Calculated properties

When WMoRu5Rh (Amm2) is calculated with DFT-PBEsol, the electrical resistivity at 300 K is 17.0 uOhm cm.
We ran GLLB-SC on WN2 (Fd-3m) (+2.4% biaxial strain in the (001) plane) and found that its computed lowest direct band-gap energy E_dir is 1.481 eV.
We ran DFT-PBEsol on tetragonal BiZn2Sr2SbF2 (P4mm, No. 99) (same cell size and shape as Ba2Zn2BiSbF2) (remark: without LO-TO splitting) and found that its highest optical phonon frequency at Γ is 219 1/cm.
When rock-salt tantalum(IV) carbide (uniaxial strain ε = +4.5% along [110]) is calculated with DFT-r2SCAN (remark: doubtful), the elastic strain energy is 31.36 meV atom⁻¹.
When tetragonal SnZn2Te4 (I-4, No. 82) is calculated with DFT-r2SCAN (remark: doubtful), the total (electronic + ionic) dielectric constant is 12.4.
We ran PET-OMat-S (machine-learned potential) on hexagonal HfBC (P6_3/mmc, No. 194) and found that its minimum optical phonon frequency ω_min at the Γ point (imaginary modes negative) is 83.15 1/cm.
We ran DFT-PBEsol on tetragonal NiTi2 (I4/mmm, No. 139) and found that its basal-plane resistivity scaling figure of merit (ρ0λ) is 9.394 10⁻¹⁶ Ω m² and its ρ0 × λ (∥ c) is 11.95 10⁻¹⁶ Ω m².
We ran optB88-vdW on hexagonal Ti2TaC (P6_3/mmc, No. 194) (remark: doubtful: it includes the strain energy of another functional's geometry) and found that its ΔHf is -0.47 eV atom⁻¹.
We ran MACE-MPA-0 (machine-learned potential) on tetragonal Ag2MgGeSe4 (I-42m, No. 121) and found that its ΔHf is -0.46 eV atom⁻¹.
We ran M06 on cubic AuSr2As (Fm-3m, No. 225) and found that its computed lowest direct band-gap energy E_dir is 1.553 eV.
We ran BLYP on cubic AlYF6 (Fm-3m, No. 225) ((001) plane strained biaxially by +3%) and found that its elastic strain energy is 19.96 meV atom⁻¹ and its average of the two in-plane principal stresses (tension taken as positive) is 6.025 GPa.
We ran DFT-r2SCAN on trigonal Pt3Ti3Ge2Si (P3m1, No. 156) and found that its electron effective mass is 0.57 mₑ.
We ran PET-MAD-S 1.6 (machine-learned potential) on In4NPAs2 (Amm2) and found that its ΔHf is -0.18 eV atom⁻¹.
When rhombohedral ordered CdS0.2Te0.8 (R3m, No. 160) is calculated with PET-OMat-S (machine-learned potential), the minimum optical phonon frequency ω_min at the Γ point (imaginary modes negative) is 21.25 1/cm.
When cubic RhAgK2F6 (Fm-3m, No. 225) is calculated with DFT-PBEsol (remark: without LO-TO splitting), the highest optical phonon frequency at Γ is 516 1/cm.
We ran DFT-r2SCAN on orthorhombic Pt2Nb (Cmcm, No. 63) and found that its volumetric mass density is 16.51 g/cm^3, its average nearest-neighbor distance ⟨dNN⟩ is 2.726 Å, its a-axis lattice constant is 8.428 Å, its b is 4.823 Å, its lattice constant c is 4.781 Å and its average Nb-site bond length (10 nearest neighbors) is 2.785 Å.